DFT (PBEsol) predicts that the (100) surface of tetragonal Mg4LaIr2 [P4_2/mnm] (d_slab = 12.6 Å) has a surface energy per unit area of 1.4 J/m2.

DFT (r2SCAN) predicts that a gallium dopant on an aluminum site in monoclinic In2Al [C2/c] (1-in-8 replacement) has an a-axis length of 9.038 Å, a lattice constant b of 7.045 Å, a c of 5.653 Å, an average nearest-neighbor distance at the 10-coordinate dopant site of 2.985 Å and an atomic volume change ΔΩ/Ω0 of 0.206 %.

PBE0 predicts that orthorhombic Zn2Cd2STe3 [Cmm2] (remark: doubtful: it includes the strain energy of another functional's geometry) has a mixing energy relative to Cd4STe3 and Zn4STe3 in the P-43m structure of 11.12 meV per atom.

SOGGA11 gives a titanium dopant on an indium site in orthorhombic MgAg2InF7 [Imma] (1-in-4 replacement) (remark: doubtful: the moment doesn't fit the electron count, so bands are partly filled on this k-mesh) a total spin moment per cell of 0.888 μ_B and a maximum spin magnetic moment on a single atom of 0.785 μ_B.

DFT (r2SCAN) gives Lu substituting for V in YVO4 [I41/amd] (1 in 6) a total spin moment per cell of 2 μ_B and a maximum spin magnetic moment on a single atom of 0.436 μ_B.

MS0 predicts that the (100) surface of tetragonal CuIn2PSe2 [I-4m2] (d_slab = 10.3 Å) has an ionization energy of 4.5 eV.

GFN1-xTB (tight binding) gives monoclinic ordered Sn0.125Si0.875 [P2_1/m] an electronic density of states near the Fermi level (within about 0.4 eV) of 0.158 states/eV per atom.

r2SCAN+rVV10 predicts that an antimony dopant on a sulfur site (site 1 of 3) in triclinic ordered MoS0.75Te1.25 [P1] (1-in-6 replacement) has an a-axis length of 3.436 Å, a lattice constant b of 5.944 Å, a c of 13.60 Å, an average nearest-neighbor distance at the 3-coordinate dopant site of 2.741 Å and an atomic volume change ΔΩ/Ω0 of 0.139 %.

DFT (PBEsol) predicts that the (110) surface of In2PSb [I-42d] (8.8 Å film) has an ionization energy of 4.9 eV.

DFT (PBEsol) predicts that orthorhombic Gd2Pd4Si3Ge [Amm2] has a magnetic moment per atom of 1.4 μ_B/atom.

hybrid DFT (HSE06) gives Ba3Au3Ag2 [Cmcm] (remark: doubtful: it includes the strain energy of another functional's geometry) a ΔEf of -0.5 eV atom⁻¹.

DFT (PBEsol) predicts that a silver dopant on a nickel site (14-fold site) in tetragonal ScNi5Al4 [P4/mmm] (1-in-20 replacement) has an electronic density of states near the Fermi level (within about 0.4 eV) of 0.489 states/eV per atom.

hybrid DFT (HSE06) gives CaNbIr2Al [F222] a calculated band-gap energy of 0.0 eV.

DFT (r2SCAN) predicts that monoclinic NbPt2Pd6 [C2/m] has an a-axis length of 11.76 Å, a lattice constant b of 3.911 Å, a c of 6.242 Å, a mass density of 13.65 g/cm³, an average nearest-neighbor distance of 2.741 Å and a conventional unit-cell parameter β of 108.1 °.

OFR2 gives tetragonal Ti3CoZn2 [P4/mmm] a calculated band-gap energy of 0.0 eV.

BLYP predicts that Bi substituting for Si in Zn2SiO4-V [Imma] (1 in 4) has a total spin moment per cell of 0.904 μ_B and a maximum spin magnetic moment on a single atom of 0.232 μ_B.

DFT (PBEsol) predicts that Zr4GeSi [P4/mcc] has a minimum optical phonon frequency ω_min at the Γ point (imaginary modes negative) of 129.2 cm-1.

DFT (r2SCAN) gives a neutral Ni-on-Mg antisite in MgNiSi [P4/nmm] (48-atom cell) an electronic density of states near the Fermi level (within about 0.4 eV) of 0.523 states/eV per atom.

DFT (r2SCAN) gives tetragonal GeSiC [I4_1md] an electronic density of states near the Fermi level (within about 0.4 eV) of 0.115 states/eV per atom.

rev-vdW-DF2 predicts that a sheet of Nb2CSe2 [R-3m] (3 layers) has an electronic density of states near the Fermi level (within about 0.2 eV) of 0.233 states/eV per atom.

DFT (PBEsol) predicts that a thin (110)-oriented layer of Rh8Pt (t_film ≈ 11 Å, surface ∥ parent {100}_cubic, outermost Rh → Au) has an electronic density of states near the Fermi level (within about 0.2 eV) of 1.189 states/eV per atom.

MACE-MPA-0 (machine-learned potential) gives Ba4ZrRu3O12 [R-3m] a ΔEf of -2.3 eV atom⁻¹.

hybrid DFT (HSE06) gives Sc2Co2GeSi [P4mm] an electronic density of states near the Fermi level (within about 0.4 eV) of 0.294 states/eV per atom.

PET-OMat-S (machine-learned potential) predicts that a neutral Cu interstitial in Cs2ZnSi [Cmcm] (32-atom cell, from the pure elements) has a defect formation enthalpy ΔHf of 1.2 eV.

rMS-RPBEl predicts that a neutral Ir vacancy in LaIrAl [Pnma] (24-atom cell) has an electronic density of states near the Fermi level (within about 0.4 eV) of 0.608 states/eV per atom.

DFT (PBEsol) gives hexagonal Mn7AsP3 [P-6m2] a magnetic moment per atom of 1.1 μ_B/atom.

hybrid DFT (HSE06) predicts that the (11-20) surface of trigonal Mo2CrRuN4 [P3m1] (d_slab = 5.6 Å) has an electronic density of states near the Fermi level (within about 0.2 eV) of 0.296 states/eV per atom.

DFT (PBEsol) predicts that Ni3V2O8 [Cmce] has a ΔEf of -1.6 eV atom⁻¹.

vdW-DF3-opt1 predicts that a hafnium dopant on a titanium site in orthorhombic Zr2TiSiO8 [Cmm2] (1-in-4 replacement) has a calculated largest spacing between adjacent energy levels near the Fermi level of 2.211 eV and a calculated energy of the lowest unoccupied state relative to the highest occupied state of 2.211 eV.

hybrid DFT (HSE06) gives In3Ga3P4Sb2 [Cm] (remark: doubtful: it includes the strain energy of another functional's geometry) a mixing energy relative to Ga3P2Sb and In3P2Sb in the Cm structure of 7.621 meV per atom.

DFT (PBEsol) gives a neutral Se vacancy (next to 3 In and 1 Sb) in AgIn4SbSe8 [R3m] (28-atom cell, from the pure elements) a defect formation enthalpy ΔHf of 1.1 eV.

HSE12 gives the (110) surface of tetragonal IrRh2Al3 [P4/mmm] (d_slab = 8.4 Å) (remark: doubtful: it includes the strain energy of another functional's geometry) a surface energy per unit area of 2.2 J/m2.